Calculations on the (100) surface of Ba3LaO4 (I4/mmm) (10.7 Å film) with HSE06 yield a calculated electronic band gap of 0.0 eV.

Calculations on Pd-site Mn (10-fold site) in a sheet of Pd₅SnSe₂ (1 out of 20) with PBEsol (remark: doubtful) yield a workfunction of 4.7 eV.

Calculations on the (100) Rb₂NiS₂ surface (Immm) (10.3-Å-thick slab) with r2SCAN yield a γ_surf of 0.7 J m-2.

Calculations on the (100) surface of IrRhCo2 (I-4m2) (5.4 Å film) with HSEsol yield a workfunction of 4.7 eV.

Calculations on Sc₂Ni₂BiSb (R3m) with PET-OMat-S (machine-learned potential) yield a bulk modulus B of 96 GPa.

Calculations on the (001) UMn₄P₂ surface (P4₂/mnm) (5.4-Å-thick slab) with PBEsol+SOC (remark: doubtful) yield a γ_surf of 2.8 J m-2.

With optB88-vdW, we obtain for neutral antisite Zn on the Mg sublattice (12-fold site) in SrMg₈Zn₄ (C2/m) (26-atom cell, μi = μi(pure element)) (remark: doubtful: it includes the strain energy of another functional's geometry) a defect formation enthalpy ΔHf of -0.2 eV.

Calculations on NbIr (Pmma) with optB88-vdW yield a DOS within ~0.4 eV of EF of 0.861 states/eV per atom.

With LDA, we obtain for a neutral vacant Y site in Y₂CI₂ (R3̄m) (calculated in a cell of 35 atoms) (remark: doubtful: the moment doesn't fit the electron count, so bands are partly filled on this k-mesh) a total magnetic moment per cell of 2 μB and a maximum atom-resolved spin moment of 0.513 μB.

Calculations on the (11-20) surface of TiVC2 (P63/mmc) (6.0 Å film) with r2SCAN (remark: doubtful: the cells may be in different spin or electronic states, so their differences needn't come from the stated change) yield a workfunction of 3.7 eV.

With r2SCAN, we obtain for the (110) surface of ZrMnRh2 (Fm-3m) (4.4 Å film) a magnetic moment per atom of 1.2 μ_B/atom.

With PBEsol, we obtain for the (101̄0) PdNi₅ surface (P6̄2m) (7.5-Å-thick slab) a DOS within ~0.2 eV of EF of 1.627 states/eV per atom, a spin polarization around the Fermi energy of -82.15 % and a maximum atom-resolved spin moment of 0.857 μB.

Calculations on a neutral vacant N site (site 4 of 6) in W₂MoAl₃N₆ (P3m1) (calculated in a cell of 48 atoms) with PBEsol yield a DOS within ~0.4 eV of EF of 0.344 states/eV per atom and a maximum atom-resolved spin moment of 0.000 μB.

Calculations on KRbCa₂As₂ (P4mm) with HSE06 yield an energy at which optical absorption first reaches 10 per micrometre of 2.859 eV, a reflectivity at 589 nm of 20.65 %, an index of refraction n for 589 nm light of 2.666, an extinction coefficient k at 589 nm of 0.003, an index of refraction n for 193 nm light of 1.080 and an extinction coefficient k at 193 nm of 1.367.

With PBEsol, we obtain for Sc₄Pt₃Ge (Pmm2) an average volume per atom of 18 Å³ per atom.

Calculations on the (11-20) surface of KIrSe2 (R-3m) (9.7 Å film) with TASK yield an EA of 2.6 eV.

With r2SCAN, we obtain for Hg substituting for In in AgInSe2 (R-3m) (1 in 7) (remark: doubtful) a unit-cell parameter c of 19.77 angstrom.

With PBEsol, we obtain for the (112̄0) Ti₂NbAl₃ surface (P3̄m1) (4.5-Å-thick slab) a γ_surf of 1.8 J m-2.

With HSE03, we obtain for the (11-20) surface of InGa3N2As2 (P3m1) (3.6 Å film) an EA of 3.3 eV.

With r2SCAN, we obtain for the (110) surface of Zr2Ta3C5 (I4/mmm) (9.1 Å film) a calculated electronic band gap of 0.0 eV.

With MACE-MPA-0 (machine-learned potential), we obtain for neutral antisite Pd on the Cr sublattice in CrPd₉Cu₂ (P4/mmm) (48-atom cell, μi = μi(pure element)) (remark: not the ground state) a defect formation enthalpy ΔHf of 0.3 eV.

Calculations on Ti-site Zn in L21 TiCu₂Al (1 out of 8) with SevenNet-0 (machine-learned potential) yield a substitution energy E_sub of 0.9 eV.

With PET-OMat-S (machine-learned potential), we obtain for VMn₂As (Fm3̄m) an aggregate compressional wave velocity VP of 6.423 km s⁻¹, a polycrystalline transverse sound velocity of 3.234 km s⁻¹ and an elastic-constant Debye temperature TD of 475.0 K.

With r2SCAN, we obtain for Ra₄TeSH₄ (Cmmm) a bulk modulus B of 32 GPa.